First-principles data

## LiSnP (P63mc)
GGA-PBEsol results
lowest Γ-point phonon frequency excluding acoustic modes (imaginary reported as negative): 65.17 cm-1

## O2PbSr (P4mm)
vdW-DF3-opt1 results
average volume per atom: 17 Å³ per atom

## Mg2Cd2SeTe3 (Fmm2)
PET-OMAD-S (machine-learned potential) results
Hill shear modulus: 11.30 GPa
Hill-averaged Young's modulus: 30.93 GPa
Poisson's ratio from the Hill-averaged bulk and shear moduli: 0.368
polycrystalline longitudinal sound velocity: 3.370 km/s
shear sound speed (polycrystalline): 1.540 km/s
Debye temperature from elastic constants: 162.7 K

## scandium aluminate (ScAlO3) (P21/m), under biaxial strain of +3% in the (100) plane
r²SCAN results
elastic strain energy: 16.54 meV/atom
direction-averaged in-plane stress σ_ip (positive for tension): 7.341 GPa

## HfSe4Ti (P2/m), under biaxial strain of +2% in the (100) plane
rVV10 results
calculated electronic band gap: 0.0 eV

## Cs2CaICl3 (Immm)
PET-MAD-S 1.6 (machine-learned potential) results
average volume per atom: 41 Å³ per atom

## GaMnRh2 (Fm-3m)
HSE results
N(E) within ~0.2 eV of E_F: 0.265 states/eV per atom
spin polarization near the Fermi level: 2.86 %
maximum atom-resolved spin moment: 4.220 μB

## Ba3CoO6 (C2/m)
MACE-MPA-0 (machine-learned potential) results
remark: without LO-TO splitting
highest phonon wavenumber at q = 0 (without LO–TO splitting): 516 cm-1

## Hg5S2Se3 (Imm2)
r²SCAN results
lowest Γ-point phonon frequency excluding acoustic modes (imaginary reported as negative): 15.04 cm-1

## O8TiZr3 (P-43m)
HSE results
calculated electronic band gap: 5.2 eV

## AlTi5 (Cmmm)
HSE results
average volume per atom: 17 Å³ per atom

## Ca2HgS4Zn (R3m)
DD-PBE0 results
calculated electronic band gap: 2.4 eV

## OPScSr (Pmc21)
MACE-MPA-0+D3(BJ) (machine-learned potential) results
incompressibility: 65 GPa

## CaOF (C2/m)
r²SCAN results
lowest Γ-point phonon frequency excluding acoustic modes (imaginary reported as negative): 146.8 cm-1
directionally averaged lattice thermal conductivity κ_L at 300 K: 10.56 W/(m·K)
isotopically pure lattice thermal conductivity κ_pure at 300 K, averaged over x, y and z: 10.64 W/(m·K)

## MgCdZnSe2S (P1)
r²SCAN results
volumetric mass density: 4.401 g/cc
mean distance to the closest neighbouring atom: 2.435 Å
lattice constant a: 7.119 Å
cell length b: 7.124 Å
c-axis lattice parameter: 7.142 Å
average distance d_avg from Se to the 4 nearest atoms: 2.554 Å

## RuPt2AuAl2 (P-4m2)
optB86b-vdW results
average volume per atom: 18 Å³ per atom